HSE06 gives ZrPd6Si4 (P-6m2) an average DOS within approximately ±0.4 eV of the Fermi level of 0.314 states/eV per atom.

r2SCAN gives Cd incorporated on the Al sublattice in rhombohedral AlCr$_3$Nb$_2$ (R$\bar{3}$m) (1 in every 4 substituted) an average DOS within approximately ±0.4 eV of the Fermi level of 0.641 states/eV per atom.

r2SCAN gives a neutral In antisite on the Mg site (13-fold site) in hexagonal In$_2$Mg$_6$Zn (P$\bar{6}$2m) (simulation box of 27 atoms) an average DOS within approximately ±0.4 eV of the Fermi level of 0.369 states/eV per atom.

r2SCAN gives Ag incorporated on the Ru sublattice in tetragonal Al$_5$Mo$_2$Ru (P4/mmm) (1 in every 4 substituted) an average DOS within approximately ±0.4 eV of the Fermi level of 0.543 states/eV per atom.

r2SCAN predicts that Sb incorporated on the Ga sublattice in chromium gallium carbide MAX phase (1 in every 8 substituted) has an average DOS within approximately ±0.4 eV of the Fermi level of 0.673 states/eV per atom, a spin polarisation in the vicinity of the Fermi level of 51.06 %, a total magnetization of the cell of 33.65 μB and a maximum site-projected spin moment of 2.420 μB.

WC predicts that Pt substituting for Ag in Ag4Zn (C2/m) (1 in 24) has an average DOS within approximately ±0.4 eV of the Fermi level of 0.272 states/eV per atom.

HSE06 gives monoclinic BiHg$_2$InSr (C2/m) an average DOS within approximately ±0.4 eV of the Fermi level of 0.198 states/eV per atom.

HSE06 predicts that Pt substituting for Ni in NiIn2Te4 (I-4) (1 in 5) has an average DOS within approximately ±0.4 eV of the Fermi level of 0.335 states/eV per atom.

HSE06 predicts that Y incorporated on the Mo sublattice (12-fold site) in tetragonal B$_2$Mo$_3$ (P4/mbm) (doped with 16.7% yttrium) has an average DOS within approximately ±0.4 eV of the Fermi level of 0.374 states/eV per atom.

r2SCAN gives orthorhombic CoCr (Pmma) an average DOS within approximately ±0.4 eV of the Fermi level of 1.092 states/eV per atom.

PBEsol predicts that cubic OTiZr$_3$ (Pm$\bar{3}$m) has an average DOS within approximately ±0.4 eV of the Fermi level of 0.900 states/eV per atom.

HISS predicts that a neutral Sn antisite on the Ca site in orthorhombic CaCuSn (Pnma) (simulation box of 24 atoms) has an average DOS within approximately ±0.4 eV of the Fermi level of 0.348 states/eV per atom.

PBEsol gives a neutral O interstitial defect in rhombohedral BaCa$_2$Ga$_2$Zn$_2$ (R$\bar{3}$m) (simulation box of 28 atoms) (remark: doubtful: the average over energy may be far from the value at the Fermi level itself, and can even change the other way) an average DOS within approximately ±0.4 eV of the Fermi level of 0.539 states/eV per atom.

r2SCAN predicts that Ge incorporated on the Si sublattice (4-fold site) in orthorhombic AlNi$_4$Si$_3$Y$_2$ (C222) (1 in every 9 substituted) has an average DOS within approximately ±0.4 eV of the Fermi level of 0.560 states/eV per atom.

AM05 predicts that Ga incorporated on the Si sublattice in tetragonal Mn$_2$Si$_2$Y (I4/mmm) (doped with 10% gallium) has an average DOS within approximately ±0.4 eV of the Fermi level of 0.663 states/eV per atom, a spin polarisation in the vicinity of the Fermi level of -10.73 %, a total magnetization of the cell of 17.58 μB and a maximum site-projected spin moment of 1.930 μB.

HSE06 gives TiCoPtCu (Pmmm) an average DOS within approximately ±0.4 eV of the Fermi level of 0.227 states/eV per atom.

r2SCAN gives a neutral In interstitial in Cr4InGeC2 (P-6m2) (32-atom cell) (remark: doubtful) an average DOS within approximately ±0.4 eV of the Fermi level of 0.516 states/eV per atom, a spin polarisation in the vicinity of the Fermi level of 17.22 %, a total magnetization of the cell of 17.6 μB and a maximum site-projected spin moment of 2.023 μB.

LDA gives tetragonal Au$_5$Hf$_3$ (P4/mmm) an average DOS within approximately ±0.4 eV of the Fermi level of 0.539 states/eV per atom.

HSE06 gives S incorporated on the Cl sublattice (site 2 of 2) in rhombohedral AgCl$_6$Na$_2$Pb (R3) (1 in every 24 substituted) an average DOS within approximately ±0.4 eV of the Fermi level of 0.195 states/eV per atom.

PBEsol predicts that Sc incorporated on the Nb sublattice in rhombohedral Mo$_7$Nb (R$\bar{3}$m) (1 in every 4 substituted) has an average DOS within approximately ±0.4 eV of the Fermi level of 0.536 states/eV per atom.

LDA predicts that Ni substituting for Mn in MnB (I41/amd) (1 in 16) has an average DOS within approximately ±0.4 eV of the Fermi level of 0.770 states/eV per atom, a spin polarisation in the vicinity of the Fermi level of 26.07 %, a total magnetization of the cell of 23.69 μB and a maximum site-projected spin moment of 1.660 μB.

rMS-RPBEl predicts that a neutral Pt vacancy in MgRh2Pt (P4/mmm) (32-atom cell) has an average DOS within approximately ±0.4 eV of the Fermi level of 0.880 states/eV per atom.

BEEF-vdW predicts that a neutral missing Ni atom (next to 4 Cu and 8 Ni) in tetragonal Cu$_4$Ni$_3$ (I4/mmm) (simulation box of 35 atoms) has an average DOS within approximately ±0.4 eV of the Fermi level of 0.927 states/eV per atom and a maximum site-projected spin moment of 0.425 μB.

r2SCAN+SOC gives Ag9AuSn4 (P-1) (close pair) an average DOS within approximately ±0.4 eV of the Fermi level of 0.297 states/eV per atom.

BEEF-vdW predicts that a neutral Ba interstitial in Ba4CaAl5Sn (P-6m2) (33-atom cell) has an average DOS within approximately ±0.4 eV of the Fermi level of 0.400 states/eV per atom.

PBEsol gives trigonal BaCaCu$_2$Si$_2$ (P$\bar{3}$m1) (remark: doubtful) an average DOS within approximately ±0.4 eV of the Fermi level of 0.584 states/eV per atom.

PBEsol predicts that Zr2N (I41/amd) has an average DOS within approximately ±0.4 eV of the Fermi level of 0.451 states/eV per atom.

r2SCAN+D4 gives Ba5Zn6 (P-6m2) an average DOS within approximately ±0.4 eV of the Fermi level of 0.809 states/eV per atom.

N12 gives tetragonal MgRh$_2$W (P4/mmm) an average DOS within approximately ±0.4 eV of the Fermi level of 0.625 states/eV per atom.

HSE06 predicts that TiTa6W (Pm-3) has an average DOS within approximately ±0.4 eV of the Fermi level of 0.638 states/eV per atom.

HSE06 gives hexagonal IrRu (P$\bar{6}$m2) an average DOS within approximately ±0.4 eV of the Fermi level of 0.698 states/eV per atom.

HSE06 gives a neutral missing O atom (next to 1 Fe and 1 Ta) in trigonal Ba$_3$FeO$_9$Ta$_2$ (P$\bar{3}$m1) (simulation box of 30 atoms) an average DOS within approximately ±0.4 eV of the Fermi level of 0.042 states/eV per atom, a spin polarisation in the vicinity of the Fermi level of -5.51 %, a total magnetization of the cell of 7.991 μB and a maximum site-projected spin moment of 3.618 μB.